At the DFT-HSE06 level, extra H atom at an interstitial site near the amorphous Al2O3/amorphous In3GaZn2O8 interface (5.3 Å into the amorphous In3GaZn2O8 from interface 1, bonded to 1 O at charge +1, bonded to 1 In + 1 Zn at charge -1) (remark: one site in one model; shallow levels aren't counted) shows a stable charge across the gap of amorphous In3GaZn2O8 of 1 e.
According to TASK, an O vacancy near the interface of amorphous HfO2 on amorphous In3GaZn2O8 (1.6 Å into the amorphous In3GaZn2O8 from interface 2, at a site bonded to 1 Hf + 2 In + 1 Zn) (remark: one site in one model; shallow levels aren't counted; includes a wider rearrangement of the stack; a lower structure may be missing) has a stable charge across the gap of amorphous In3GaZn2O8 of 2 e.